How well do first-principles methods describe Y7Pt3 (P63mc)?

Band gap: calculated: DFT (PBE) 0.00 eV; DFT (PBEsol) 0.00 eV; DFT (r2SCAN) 0.00 eV | measured: 0 eV (D10_2, a metal, no gap)